DFT results

PET-OMat-S (machine-learned potential) run on cubic Be₄Te₃O (P4̄3m, #215) finished: shear modulus (Hill average) = 52.19 GPa, Young's modulus (Hill average) = 125.8 GPa, highest zone-centre vibration of the computed cell = 533.6 cm⁻¹, energy of mixing from BeTe and BeO in the F-43m structure = 383.4 meV/atom, Poisson's ratio (Hill average) = 0.205, longitudinal speed of sound in a polycrystal = 5.262 km/s